First-principles data

With RPBE on r²SCAN geometries, we obtain for Ni diffusing by the vacancy mechanism in HfC (Fm3̄m) (substitutional on the Hf site, paired with V_Hf) (remark: the same calculation in r2SCAN missed its lab check; a lower path may be missing) an activation energy for diffusion with a frozen-in vacancy concentration of 2.28 eV.